Simulation summary

amorphous oxide of In and Zn in the atomic ratio 1:1, O atom (bonded to 1 In and 2 Zn; to 1 In and 3 Zn without the defect; 2.86 Å from the defect) at interstitial H (charge -1; as a hydroxyl; nearest metals In at 2.6 Å, In at 2.6 Å, Zn at 2.7 Å, In at 2.7 Å and Zn at 2.7 Å); HSE06 on r²SCAN geometries (remark: such values missed their lab check; a learned potential made the glass; the structure isn't a minimum in HSE06; it may ionize in a larger cell; metals trap two of the electrons, and in HSE06 such forms are almost never as stable as charge +1; includes a lasting rearrangement of the glass); ¹⁷O quadrupolar coupling constant C_Q: 3.83 MHz
amorphous oxide of In and Zn in the atomic ratio 5:1, O atom (of a hydroxyl; neighbours Zn at 2.06 Å (which has 4 O), In at 2.23 Å (6 O), In at 2.28 Å (5 O); H at 0.982 Å; 0.98 Å from the defect) at interstitial H (charge +1; as a hydroxyl; nearest metals In at 2.4 Å, Zn at 2.5 Å, In at 2.6 Å, Zn at 2.9 Å and In at 3.2 Å); DFT-r2SCAN (remark: such values missed their lab check; a learned potential made the glass); ¹⁷O quadrupolar coupling constant C_Q: -4.91 MHz; electric field gradient asymmetry parameter: 0.83
amorphous indium gallium zinc oxide with an atomic ratio of In:Ga:Zn = 2:1:3, O atom (bonded to 1 In and 4 Zn; to 1 In and 3 Zn without the defect; 3.31 Å from the defect) at an O vacancy holding one H (charge -1; as H on metal; the missing O was bonded to 1 In and 2 Zn; nearest metals Zn at 1.9 Å, Zn at 2.2 Å, In at 2.4 Å, In at 2.8 Å and Zn at 3.1 Å); DFT-r2SCAN (remark: such values missed their lab check; a learned potential made the glass; it may ionize in a larger cell; metals trap two of the electrons, and in HSE06 such forms are almost never as stable as charge +1); ¹⁷O quadrupolar coupling constant C_Q: -1.87 MHz; electric field gradient asymmetry parameter: 0.88
amorphous In-Ga-Zn oxide (In:Ga:Zn = 3:1:2), O atom (bonded to 3 In and 1 Ga; to 2 In and 1 Ga without the defect; 3.51 Å from the defect) at an O vacancy (charge 0; the missing O was bonded to 1 In, 1 Ga and 2 Zn; nearest metals Ga at 1.7 Å, In at 1.9 Å, Zn at 2.4 Å, Zn at 2.9 Å and Zn at 2.9 Å); HSE06 on r²SCAN geometries (remark: such values missed their lab check; a learned potential made the glass; includes a lasting rearrangement of the glass); ¹⁷O quadrupolar coupling constant C_Q: -2.58 MHz
amorphous In-Ga-Zn oxide (In:Ga:Zn = 2:1:1), O atom (bonded to 3 In at 2.07 to 2.19 Å), defect-free, quenched sample 5; r²SCAN with semicore states (remark: such values missed their lab check; a learned potential made the glass); ¹⁷O quadrupolar coupling constant C_Q: 4.93 MHz
amorphous In-Ga-Zn oxide (In:Ga:Zn = 4:2:3), O atom (bonded to 1 In, 2 Ga and 1 Zn; 3.28 Å from the defect) at interstitial H (charge -1; as a hydroxyl; nearest metals Zn at 2.4 Å, Ga at 2.5 Å, Zn at 3.0 Å, In at 3.2 Å and Ga at 3.3 Å); DFT-r2SCAN (remark: such values missed their lab check; a learned potential made the glass; it may ionize in a larger cell; metals trap two of the electrons, and in HSE06 such forms are almost never as stable as charge +1; includes a lasting rearrangement of the glass); ¹⁷O quadrupolar coupling constant C_Q: -2.40 MHz; electric field gradient asymmetry parameter: 0.61
low-density a-InGaZnO4 (ρ = 4.75 g/cm³), O atom (bonded to 2 In and 1 Zn; 3.52 Å from the defect) at an O vacancy holding one H (charge -1; as H on metal; the missing O was bonded to 1 In, 1 Ga and 1 Zn; nearest metals In at 1.7 Å, Zn at 1.8 Å, Ga at 2.3 Å, In at 3.7 Å and In at 4.2 Å); DFT-r2SCAN (remark: such values missed their lab check; a learned potential made the glass; metals trap two of the electrons, and in HSE06 such forms are almost never as stable as charge +1); ¹⁷O quadrupolar coupling constant C_Q: 5.09 MHz; electric field gradient asymmetry parameter: 0.49
amorphous In-Ga oxide (In:Ga = 2:1), O atom (bonded to 3 In and 1 Ga at 2.00 to 2.27 Å), defect-free, quenched sample 2; DFT-r2SCAN (remark: such values missed their lab check; a learned potential made the glass); ¹⁷O quadrupolar coupling constant C_Q: -1.92 MHz; electric field gradient asymmetry parameter: 0.54
amorphous indium gallium zinc oxide with an atomic ratio of In:Ga:Zn = 1:3:2, O atom (bonded to 1 In and 2 Ga; 3.04 Å from the defect) at interstitial H (charge -1; as H on metal; nearest metals Zn at 1.6 Å, In at 2.1 Å, Ga at 2.4 Å, Ga at 3.1 Å and Ga at 3.2 Å); LAK on r²SCAN geometries (remark: such values missed their lab check; a learned potential made the glass; usually not the lowest form at this charge; includes a lasting rearrangement of the glass); ¹⁷O quadrupolar coupling constant C_Q: 5.08 MHz
amorphous indium gallium zinc oxide with an atomic ratio of In:Ga:Zn = 1:1:2, O atom (bonded to 1 In, 1 Ga and 2 Zn at 1.91 to 2.43 Å), undefected host, quenched structure no. 3; LAK on r²SCAN geometries (remark: such values missed their lab check; a learned potential made the glass); ¹⁷O quadrupolar coupling constant C_Q: 3.34 MHz
amorphous indium gallium zinc oxide with an atomic ratio of In:Ga:Zn = 1:3:6, O atom (bonded to 1 In and 2 Ga; 3.95 Å from the defect) at interstitial H (charge +1; as a hydroxyl; nearest metals Ga at 2.4 Å, Zn at 2.4 Å, Ga at 2.6 Å, In at 2.9 Å and Ga at 3.1 Å); DFT-r2SCAN (remark: such values missed their lab check; a learned potential made the glass); ¹⁷O quadrupolar coupling constant C_Q: 4.64 MHz; electric field gradient asymmetry parameter: 0.79
amorphous In-Ga-Zn oxide (In:Ga:Zn = 1:2:1), O atom (neighbours Zn at 1.83 Å (which has 3 O), Ga at 1.88 Å (5 O), Zn at 2.15 Å (5 O), In at 2.33 Å (6 O); 2.44 Å from the defect) at an O vacancy holding one H (charge -1; as H on metal; the missing O was bonded to 1 Ga and 3 Zn; nearest metals Zn at 1.7 Å, Zn at 1.8 Å, Zn at 2.3 Å, Ga at 2.8 Å and In at 3.5 Å); DFT-r2SCAN (remark: such values missed their lab check; a learned potential made the glass; metals trap two of the electrons, and in HSE06 such forms are almost never as stable as charge +1); ¹⁷O quadrupolar coupling constant C_Q: -3.49 MHz; electric field gradient asymmetry parameter: 0.62
amorphous oxide of In and Zn in the atomic ratio 2:1, O atom (bonded to 3 In and 1 Zn at 2.06 to 2.35 Å), undefected host, quenched structure no. 2; HSE06 on r²SCAN geometries (remark: such values missed their lab check; a learned potential made the glass); ¹⁷O quadrupolar coupling constant C_Q: 4.45 MHz
amorphous indium gallium zinc oxide with an atomic ratio of In:Ga:Zn = 5:1:6, O atom (bonded to 3 In and 1 Zn; 3.83 Å from the defect) at an O vacancy holding one H (charge -1; as H on metal; the missing O was bonded to 4 In; nearest metals In at 1.7 Å, In at 2.2 Å, In at 2.3 Å, In at 2.6 Å and In at 3.7 Å); LAK on r²SCAN geometries (remark: such values missed their lab check; a learned potential made the glass; it may ionize in a larger cell; metals trap two of the electrons, and in HSE06 such forms are almost never as stable as charge +1); ¹⁷O quadrupolar coupling constant C_Q: 0.75 MHz
amorphous oxide of In and Ga in the atomic ratio 1:2, O atom (bonded to 2 In and 2 Ga; 2.51 Å from the defect) at an O vacancy (charge 0; the missing O was bonded to 1 In and 2 Ga; nearest metals Ga at 1.6 Å, Ga at 1.7 Å, In at 2.2 Å, In at 3.3 Å and Ga at 3.5 Å); HSE06 on r²SCAN geometries (remark: such values missed their lab check; a learned potential made the glass); ¹⁷O quadrupolar coupling constant C_Q: 2.73 MHz
amorphous indium gallium zinc oxide with an atomic ratio of In:Ga:Zn = 3:1:1, O atom (bonded to 3 In; 3.35 Å from the defect) at interstitial H (charge -1; as H on metal; nearest metals In at 2.0 Å, In at 2.0 Å, In at 2.8 Å, In at 2.9 Å and In at 3.0 Å); DFT-r2SCAN (remark: such values missed their lab check; a learned potential made the glass; usually not the lowest form at this charge; includes a lasting rearrangement of the glass); ¹⁷O quadrupolar coupling constant C_Q: 5.30 MHz; electric field gradient asymmetry parameter: 0.33
amorphous In-Ga-Zn oxide (In:Ga:Zn = 2:2:1), O atom (bonded to 3 In at 2.04 to 2.11 Å), defect-free, quenched sample 4; r²SCAN with semicore states (remark: such values missed their lab check; a learned potential made the glass); ¹⁷O quadrupolar coupling constant C_Q: 3.26 MHz
amorphous indium gallium zinc oxide with an atomic ratio of In:Ga:Zn = 2:1:2, O atom (bonded to 2 In and 1 Ga; 1.97 Å from the defect) at interstitial H (charge +1; as a hydroxyl; nearest metals Zn at 2.4 Å, Zn at 2.5 Å, In at 2.8 Å, Ga at 3.0 Å and In at 3.1 Å); DFT-r2SCAN (remark: such values missed their lab check; a learned potential made the glass); ¹⁷O quadrupolar coupling constant C_Q: 3.35 MHz; electric field gradient asymmetry parameter: 0.25
amorphous indium gallium zinc oxide with an atomic ratio of In:Ga:Zn = 5:1:3, O atom (bonded to 1 In and 2 Ga; 3.15 Å from the defect) at an O vacancy (charge +2; the missing O was bonded to 1 In, 1 Ga and 2 Zn; nearest metals Zn at 2.0 Å, Zn at 2.3 Å, In at 2.6 Å, Ga at 2.9 Å and Ga at 3.2 Å); LAK on r²SCAN geometries (remark: such values missed their lab check; a learned potential made the glass; includes a lasting rearrangement of the glass); ¹⁷O quadrupolar coupling constant C_Q: 4.60 MHz
amorphous In-Ga oxide (In:Ga = 3:1), O atom (bonded to 2 In and 1 Ga; 2.58 Å from the defect) at an O vacancy holding two H (charge +2; as one H on metal and a hydroxyl; the missing O was bonded to 2 In and 2 Ga; nearest metals Ga at 2.0 Å, In at 2.2 Å, Ga at 2.2 Å, In at 2.7 Å and Ga at 3.4 Å); HSE06 on r²SCAN geometries (remark: such values missed their lab check; a learned potential made the glass); ¹⁷O quadrupolar coupling constant C_Q: 5.49 MHz
amorphous In2O3 (a-In2O3), O atom (bonded to 4 In at 2.08 to 2.59 Å), undefected host, quenched structure no. 3; LAK on r²SCAN geometries (remark: such values missed their lab check; a learned potential made the glass); ¹⁷O quadrupolar coupling constant C_Q: -2.99 MHz
amorphous indium gallium zinc oxide with an atomic ratio of In:Ga:Zn = 1:4:1, O atom (bonded to 3 Ga; 3.56 Å from the defect) at an O vacancy (charge 0; the missing O was bonded to 3 Ga; nearest metals Ga at 1.4 Å, Ga at 1.6 Å, Ga at 2.1 Å, Ga at 2.8 Å and Ga at 3.4 Å); LAK on r²SCAN geometries (remark: such values missed their lab check; a learned potential made the glass); ¹⁷O quadrupolar coupling constant C_Q: 5.58 MHz
amorphous indium gallium zinc oxide with an atomic ratio of In:Ga:Zn = 2:3:1, O atom (bonded to 2 Ga and 1 Zn; 2.98 Å from the defect) at an O vacancy holding two H (charge 0; as two H on metals; the missing O was bonded to 1 In and 2 Ga; nearest metals Ga at 1.8 Å, In at 2.1 Å, Ga at 2.5 Å, Zn at 3.3 Å and Ga at 3.4 Å); LAK on r²SCAN geometries (remark: such values missed their lab check; a learned potential made the glass); ¹⁷O quadrupolar coupling constant C_Q: 5.07 MHz
amorphous oxide of In and Ga in the atomic ratio 1:5, O atom (bonded to 3 Ga; 2.63 Å from the defect) at an O vacancy holding one H (charge -1; as H on metal; the missing O was bonded to 3 Ga; nearest metals Ga at 1.6 Å, In at 1.8 Å, Ga at 2.1 Å, Ga at 3.1 Å and Ga at 3.4 Å); LAK on r²SCAN geometries (remark: such values missed their lab check; a learned potential made the glass; metals trap two of the electrons, and in HSE06 such forms are almost never as stable as charge +1); ¹⁷O quadrupolar coupling constant C_Q: 5.57 MHz
amorphous Ga-Zn oxide (Ga:Zn = 2:1), O atom (bonded to 2 Ga and 1 Zn at 1.84 to 1.90 Å), defect-free, quenched sample 2; DFT-r2SCAN (remark: such values missed their lab check; a learned potential made the glass); ¹⁷O quadrupolar coupling constant C_Q: 5.31 MHz; electric field gradient asymmetry parameter: 0.56
amorphous Ga2O3 (a-Ga2O3), O atom (bonded to 3 Ga; 2.69 Å from the defect) at an O vacancy holding one H (charge -1; as H on metal; the missing O was bonded to 3 Ga; nearest metals Ga at 1.3 Å, Ga at 1.8 Å, Ga at 2.5 Å, Ga at 3.0 Å and Ga at 3.1 Å); DFT-r2SCAN (remark: such values missed their lab check; a learned potential made the glass; metals trap two of the electrons, and in HSE06 such forms are almost never as stable as charge +1); ¹⁷O quadrupolar coupling constant C_Q: 5.95 MHz; electric field gradient asymmetry parameter: 0.45